According to HSE06+D3, PtRuP8F24 (P-42m, no. 111) has a net moment of 0.00 μB per atom.

At the PBEsol level, Hf2N2Te (P-3m1, no. 164) shows a theoretical band gap of 0.00 eV.

At the r2SCAN+rVV10 level, Cd14GeSe16 (I-42m, no. 121) shows an energy of formation of -0.64 eV per atom.

According to r2SCANh, Tl2Cd27Be6S35 (P1, no. 1) has a volume of 23.2 Å³ per atom.

At the DD-r2SCANH level, NaSiB3 (R-3m, no. 166) shows an excess of the least direct gap over the band gap by DD-r2SCANH of 0.16 eV.

According to r2SCAN, the cubic strontium manganite (210) surface has a surface energy of 1.45 J/m².

At the HSE06 level, Hg2Zn5Al2Se6S4 (P-4m2, no. 115) shows a theoretical band gap of 1.50 eV.

According to RPA, on RPBE's structures, the (100) surface of Mg3HfPd4Cd2 (C2/m) (sites: 2) (remark: relaxed again to a volume 9% larger than its try's) has an adsorption energy of H in the RPA of -0.16 eV.

According to r2SCAN, TbY2Au2As4 (C2/m) has a density of 8.28 g/cm³, an energy above competing phases of 90 meV/atom and a states at Fermi level of 0.23 per eV per atom.

According to r2SCAN, Be5TiN4 (Pbcm, no. 57) has an energy of formation of -1.21 eV per atom.

According to r2SCAN, Hf6O11F2 (P-1, no. 2) has a net moment of 0.00 μB per atom.

At the the study of a defect (r2SCAN+rVV10, against HSE06's band edges) level, a H_i center in yttrium oxytelluride (Y2O2Te) (I4/mmm, no. 139) shows a defect's formation energy in mid-gap, under the growth that favours it of 1.42 eV.

According to r2SCAN, Rb3GdMgHfO6 (C2, no. 5) has a shear modulus of 51 GPa and a Young's modulus of 130 GPa.

At the r2SCAN level, a neutral O vacancy in inverse spinel Mg2TiO4 (Imma) (O-rich) shows a defect formation energy of 6.25 eV.

At the RPBE level, the LiYCo12Ni8AlB6 (111) surface (F-43m, no. 216) shows an adsorption energy of H by RPBE of -0.74 eV.

At the r2SCAN+rVV10 level, Li2VF6 (Pnma, no. 62) shows a shear modulus of 22 GPa and a Young's modulus of 54 GPa.

At the r2SCAN level, CoNi3As8 (R-3) shows a shear modulus of 64 GPa and a Young's modulus of 165 GPa.

At the r2SCAN level, ordered Mg0.5Cd0.5O (R-3m, no. 166) shows a theoretical band gap of 2.06 eV.

According to rev-vdW-DF2, Lu3Ru2In (Cmcm, no. 63) has a volume of 20.1 Å³ per atom.

According to r2SCAN+rVV10, the KBaLuH6 (20-21) surface (P-6m2, no. 187) has a surface energy of 0.59 J/m².

According to r2SCAN, Zr3SnC (Pm-3m) has a net moment of 0.00 μB per atom.

According to r2SCAN, the (010) surface of VGaB (Cmcm) has a work function of 3.83 eV.

At the HSE06 level, cadmium gallium selenide (CdGa2Se4) (Pc, no. 7) shows a theoretical band gap of 2.42 eV. When CdGa2Se4 (defect chalcopyrite, I-4) is measured, the band gap is 2.43 eV (298 K).

At the HSE06 level, Cs2S8O25 (P1, no. 1) shows a theoretical band gap of 6.48 eV.

According to r2SCAN, NiAu7In (P312, no. 149) has an energy of formation of -0.02 eV per atom.

According to the study of adsorption in the RPA (on RPBE's orbitals and structures), the Ti2TcNi2Ga (11-20) surface (P-3m1, no. 164) (sites: 2) has an energy of CO on one atom less that at its best other site, in the RPA of 0.15 eV.

According to r2SCAN, Mo8AlSi15 (P4mm) has a bulk modulus of 216 GPa.

According to r2SCAN+rVV10, NaZn3AlSe5 (P212121, no. 19) has a bulk modulus of 50 GPa.

At the r2SCAN level, Sc3GeSe2 (Immm, no. 71) shows a volume of 20.7 Å³ per atom.

At the r2SCAN level, the full-Heusler Ru2VGe (110) surface (remark: on (110), with the saddle 0.29 eV below the gas) shows a barrier to splitting gaseous H2O in r2SCAN of 0.00 eV.

According to r2SCAN, TiNi2Cu (I4/mmm, no. 139) has a volume of 11.8 Å³ per atom.

At the the study of adsorption in HSE06+D4 (starting from r2SCAN's structures) level, the TaVO5 (001) surface (P4/n, no. 85) shows an adsorption energy of OH by HSE06+D4 of 2.42 eV.